compound & space group & functional & remark & hole effective mass (harmonic mean over directions) [mₑ] \\
\hline
Nb$_{2}$Ta$_{2}$Sr$_{4}$BaO$_{15}$ & P3m1 & PBE & - & 1.458 \\
Al$_{2}$CuAgO$_{4}$ & P-6m2 & vdW-DF-cx & doubtful & 7.944 \\